## gas-phase dissociation SbH2(SiMe3) → SbH2 + SiMe3
CCSD(T)//ωB97X-D3(BJ) results
remark: not checked against measurements
bond dissociation energy D_0: 2.58 eV

## amorphous SiO2 with 4.1 OH per nm², etch step (*O)3SiF + Cl2(g) → (*O)2SiClF + *OCl (Cl2 breaking the Si-O back bond), at the Si that starts bonded to F at 1.58, O at 1.60, O at 1.61 and O at 1.63 Å, whose 1.63 Å bond breaks, 1.45 nm² cell
transition-state theory on HSE06-D3(BJ)//r2SCAN+rVV10 with a ωB97M-V cluster correction results
remark: r2SCAN+rVV10 missed its lab check on barriers; a lower path may exist; one patch of a glass that a learned potential made; one site of one small amorphous model; the reference surface relaxed to a lower form; the surface is metastable, as it has a lower form
log10 of the elementary-step rate per free surface site in s⁻¹ from the gas at p = 1 Torr and T = 25 °C: -55.3
log10 of the elementary-step rate per free surface site in s⁻¹ from the gas at p = 1 Torr and T = 250 °C: -30.5
log10 of the elementary-step rate per free surface site in s⁻¹ from the gas at p = 1 Torr and T = 600 °C: -17.1
log10 of the elementary-step rate constant in s⁻¹ from the adsorbed state at T = 25 °C: -52.4
log10 of the elementary-step rate constant in s⁻¹ from the adsorbed state at T = 250 °C: -24.7
log10 of the elementary-step rate constant in s⁻¹ from the adsorbed state at T = 600 °C: -9.9

## amorphous InGaZnO4 quenched at 270 K/ps, H atom (neighbours Zn at 1.59 Å (which has 3 O), Zn at 2.02 Å (4 O); nearest O at 2.65 and 2.66 Å) at interstitial H (charge -1; as H on metal; nearest metals Zn at 1.6 Å, Zn at 2.0 Å, In at 2.7 Å, Ga at 2.8 Å and Zn at 3.1 Å)
LAK on r2SCAN geometries results
remark: such values missed their lab check, which had only other elements; a learned potential made the glass; usually not the lowest form at this charge; includes a lasting rearrangement of the glass
electric quadrupole coupling constant C_Q of the ²H nucleus: 0.057 MHz
quadrupolar asymmetry parameter ηQ: 0.26

## Mn + Xe system (two neutral atoms in free space), lowest-energy state found, zero impact parameter, as a function of c.m. collision energy
scalar-relativistic Hartree-Fock results
remark: not checked against measurements
classical turning point at 1 eV: 2.847 Å
classical turning point at 3 eV: 2.321 Å
classical turning point at 10 eV: 1.859 Å
classical turning point at 30 eV: 1.496 Å
classical turning point at 100 eV: 1.151 Å
classical turning point at 300 eV: 0.881 Å

## gas-phase fragmentation [SiH3(OH)]⁺ → [SiH3]⁺ + OH
ωB97M-V//ωB97X-D3(BJ) results
remark: not checked against measurements
dissociation energy (T = 0 K): 2.40 eV

## first intermediate in the aqueous cleavage of the Si-O bond of Si(CH=CH2)(OH)2-OSiH3 (a cluster model of a low-k film or a silane's monolayer) by H3PO4, 3 further explicit waters, etchant at 1 mol/L, associative path; at this point: adduct
ωB97M-V/SMD//B3LYP-D4 results
Si-O Wiberg bond order (bond to the leaving group): 0.61
net atomic charge of the silicon centre from intrinsic atomic orbitals: 1.77 e
IAO charge q(O) of the leaving atom: -1.03 e

## Mo3Si (trimolybdenum silicide) [Pm-3n], Mo-on-Si antisite (Mo_Si)
r2SCAN + dilute-defect thermodynamics results
remark: not checked against measurements
apparent activation energy of defect formation at 300 °C in the perfectly stoichiometric compound: 1.92 eV
effective defect formation energy E_f,eff from the local Arrhenius slope of concentration at 300 °C, off-stoichiometric with 0.2 at.% excess Mo: 0.00 eV
effective defect formation energy E_f,eff from the local Arrhenius slope of concentration at 300 °C, off-stoichiometric with 0.2 at.% excess Si: 3.85 eV

## initially clean Rh(100) after adsorption of 20.9 O atoms per nm², removal of one surface atom as RhO2(g), 1.15 nm² surface cell
r2SCAN+rVV10 results
remark: not checked against measurements; a rebuilt layer, which a real surface needn't reach; an upper bound; its electronic state is in doubt; r2SCAN+rVV10's magnetism here may be an artefact; this coverage is unstable against its neighbours, or a lower structure was missed
minimum removal energy over the sites sampled, any ligands coming from the surface: 6.99 eV

## WSi2 [I4/mmm], Cu migration by the vacancy mechanism, on Si's site, paired with a vacancy of Si
r2SCAN meta-GGA results
remark: this method missed its lab check; may not be converged with the cell's size
diffusion activation energy at constant vacancy concentration: 1.21 eV

## the CsCl-type NiAl(110) / CsCl-type IrAl(110) junction, listed from the bottom up, strained by up to 2.3%, close-packed rows parallel
r2SCAN meta-GGA results
remark: an idealized interface
interlayer spacing (between the lower NiAl and the upper IrAl): 2.06 Å
shortest Al-Al distance (between the lower NiAl and the upper IrAl): 2.94 Å
shortest Al-Ir nearest-neighbor distance from the bottom NiAl to the top IrAl: 2.59 Å
shortest Ni-Al nearest-neighbor distance from the bottom NiAl to the top IrAl: 2.47 Å
shortest Ni-Ir nearest-neighbor distance from the bottom NiAl to the top IrAl: 2.91 Å

## fifth transition state in the aqueous cleavage of the Si-N bond of Si(CH3)(NH2)2-NHSiH3 (a cluster model of SiCN) by HF, 3 further explicit waters, etchant at 1 mol/L, associative path; at this point: H transfer
ωB97M-V/SMD//B3LYP-D4 results
Si-N Wiberg bond order (bond to the leaving group): 0.51
net atomic charge of the silicon centre from intrinsic atomic orbitals: 1.69 e
IAO charge q(N) of the leaving atom: -1.03 e

## amorphous Si3N4, surface groups: 4.3 NH2/nm² + 4.3 NH/nm², reaction N-H* + Ti(NMe2)4 → N-Ti(NMe2)3* + HNMe2 (Ti(NMe2)4 = tetrakis(dimethylamido)titanium) at a full inhibitor layer of acetic acid (bound by AcOH + NH2* → C2H3O2* + NH3; 4.3 per nm²), 1.16 nm² surface unit cell, gas-phase pressure of 10 Pa
transition-state theory on optB88-vdW//r2SCAN+rVV10 results
remark: not checked against measurements; its edge-sharing tetrahedra may be unusually reactive; one patch of a glass that a learned potential made; the slab has a lower form; with estimated vibrations
log10 of the site-normalized net reaction rate in s⁻¹ at 150 °C, with competing channels neglected: -10.4
log10 of the site-normalized net reaction rate in s⁻¹ at 250 °C, with competing channels neglected: -9.3
log10 of the site-normalized net reaction rate in s⁻¹ at 350 °C, with competing channels neglected: -8.5

## c-silicon, Al in an interstitial position (Al_i), q = +1, point group Td
RPBE at r2SCAN's lattice results
mean Al–Si distance over 4 neighbors of the defect Al atom in a 64-site cell with one k-point: 2.486 Å

## α-PbO2-structured TiO2 with 1 Ti replaced by Gd and 1 O replaced by F in a cell of 8 formula units, lowest-energy configuration found, zero stress, space group P1
HSE06 on r2SCAN+rVV10 geometries results
remark: not checked against measurements; the α-PbO2-type cell is partly reconstructed; the α-PbO2-type cell's phonons weren't tested; 4f levels left out
theoretical E_gap: 4.27 eV

## rutile modification of TiO2, (100) film strained 50% of the way to the lattice of MoO2, space group Pnnm, the ideal rutile cell's axes
DFT-LDA results
remark: not checked against measurements
a: 4.524 Å
b lattice parameter: 4.683 Å
length of lattice vector c: 2.838 Å
V_cell/Z: 30.07 Å^3

## gaseous LaCl3, name: lanthanum trichloride
ωB97M-V without VV10//ωB97X-D3(BJ) results
μ_tot: 1.92 D

## otherwise H-covered Si(001)-2×1, reaction C2H4(g) → C2H4* (addition to dangling bonds; one C atom bonds to each site) at the two atoms of one dimer (bare Ge and bare Ge), 2.36 nm² cell
r2SCAN+rVV10 results
remark: not checked against measurements
E_ads of the unreacted molecule (negative = bound): -0.70 eV
reaction energy relative to the separated reactants: -1.60 eV

## gas-phase dissociation InMe(nPr)⁻ → InMe + nPr⁻
ωB97M-V//ωB97X-D3(BJ) results
remark: not checked against measurements
dissociation energy (T = 0 K): 2.24 eV

## gaseous AlF3(CO), name: carbonyltrifluoroaluminium
r2SCAN-D4//ωB97X-D3(BJ) results
remark: not checked against measurements
vertical ionization potential: 13.06 eV
vertical EA: 0.39 eV
electron affinity E(optimized neutral) − E(optimized anion): 1.50 eV
VDE of the anion: 2.61 eV

## 4H-SiC [P63mc], interstitial Ru
r2SCAN meta-GGA results
remark: the spin is unsure; a lower state may be missing
number of unpaired electrons in the +2 charge state: 0.0
number of unpaired electrons in the +1 charge state: 1
number of unpaired electrons in the 0 charge state: 0.0
number of unpaired electrons in the -1 charge state: 1
number of unpaired electrons in the -2 charge state: 0.0
Ru local moment for q = +1 (PAW sphere): 0.47 Bohr magnetons

## gas-phase protolysis RuCp2 + HCl → RuCpCl + CpH
ωB97X-D3(BJ) results
ΔS of reaction at 1 bar and 298 K: 86.1 J/(mol K)
change in zero-point energy on reaction: 5.4 kJ/mol

## pyrrole adsorbed on amorphous Al2O3 with 7.2 OH per nm², molecular adsorption, coverage 0.90 nm⁻²
r2SCAN+rVV10 results
remark: not checked against measurements; one small patch, and a learned potential made the glass; the surface is metastable, as it has a lower form; a bond of the surface opens
ΔE_ads (negative means binding): -0.99 eV

## the reaction MoO(CH2CHCH2)* → MoO* + CH2CHCH2* on Mo(110) precovered with 10.7 O per nm², 1.12 nm² cell
RPBE//rev-vdW-DF2 results
remark: this method puts whole depositions too far uphill; the layer rearranges into a higher form than its reference, and a lower one may exist; an adsorbed state may be short-lived; the layer has a lower arrangement that the search missed
ΔEr (each adsorbed species calculated separately): 0.81 eV

## N on O's site in amorphous In-Ga-Zn oxide (In:Ga:Zn = 2:1:1), at an O site originally bonded to Zn at 1.98 Å, In at 2.07 Å, In at 2.15 Å, In at 2.28 Å
HISS results
remark: a learned potential made the glass; not checked against measurements, and a related check on crystals missed; one site in one model
reaction energy for filling the oxygen vacancy with ½N2 (charge state 0 → -1, Fermi level at the CBM, negative if favorable): 0.63 eV
reaction energy for filling the oxygen vacancy with ½N2 (charge state +2 → -1, Fermi level at the CBM, negative if favorable): -0.28 eV

## Nb2N [P-31m], H migration by the interstitial mechanism, at the highest saddle for diffusion within the (001) plane, H next to 3 Nb and 1 N
r2SCAN meta-GGA results
vibrational quantum of H for the lower of two modes orthogonal to the reaction coordinate (rigid host): 190 meV
ħω of H (stiffer of two modes perpendicular to the path, fixed host): 237 meV

## bare (111)-oriented copper surface, In atom (bonded to 3 C, and to 3 Cu of the surface) of intact adsorbed InMe3, surface concentration Γ = 1.14 nm⁻²
r2SCAN+rVV10 results
remark: at best metastable, as a reacted form is lower
d_min(In–C): 2.21 Å
maximum In–C bond length: 2.22 Å
shortest In–Cu_surf bond distance: 2.81 Å
distance from In to the farthest surface Cu atom bonded to it: 2.82 Å
vertical position with respect to the top non-H surface atom prior to adsorption: 2.4 Å

## cubic diamond (carbon), complex of a substitutional Mg impurity and a substitutional N impurity (Mg_C–N_C), charge state +1, C_3v symmetry
r2SCAN meta-GGA results
average distance between the defect N atom and 3 neighboring C atoms: 1.488 Å
net integrated spin magnetization: 2 Bohr magnetons

## otherwise clean Si0.75Ge0.25(001)-(2×1) coherently strained to Si (−1.0% strain), reaction Cl* + H* → HCl(g) (recombinative desorption) at neighbouring atoms of two dimers in one row (Si-Cl and Si-H), 2.36 nm² surface cell
r2SCAN+rVV10 results
remark: not checked against measurements; one random arrangement of the alloy
reaction energy to the separated products: 2.65 eV
energy change of reaction up to the adsorbed products: 2.24 eV
E_des of the gaseous product: 0.41 eV

## the (201) twin boundary in MnP-type NiSi
r2SCAN meta-GGA results
remark: not checked against measurements
work of separation into two free surfaces: 3.76 J m-2

## rutile modification of TiO2, (110) film strained 50% of the way to the lattice of RhO2, space group Ima2, the ideal rutile cell's axes a ≤ b
PBEsol on r2SCAN+rVV10 geometries results
remark: not checked against measurements
a-axis Born effective charge averaged over the Ti atoms: 6.40 e
average Born dynamical charge of Ti along b: 6.40 e
mean Born effective charge Z*cc of Ti: 7.56 e
a-axis Born effective charge averaged over the O atoms: -3.20 e
average Born dynamical charge of O along b: -3.20 e
mean Born effective charge Z*cc of O: -3.78 e

## Y-doped m-ZrO2 (P21/c), 6.25 cat% Y, with 1.56% compensating O vacancies, coherent with the (001) plane of the polar phase at +1% biaxial strain, in its own most stable orientation, one SQS supercell (Zr30Y2O63)
HSE06 on r2SCAN+rVV10 geometries results
remark: not checked against measurements
E_HOMO − E_HOMO(polar Pca2_1 film), anion-aligned: -0.07 eV
ΔEC relative to the polar Pca21 film (aligned at the anions): 0.28 eV

## the aqueous oxidation of the Ge-Si bond of Ge(SiH3)(OH)2-SiH3 (a cluster model of SiGe) by H2O2 with F⁻, 3 further explicit waters, etchant at 1 mol/L, its parts already together, multistep oxidation
ωB97M-V/SMD//B3LYP-D4 results
remark: this method missed its lab check; no saddle was found, so a constrained structure stands in for it
G(TS1) − G(separated reactants) for Si–F formation at 25 °C: 39.2 kJ/mol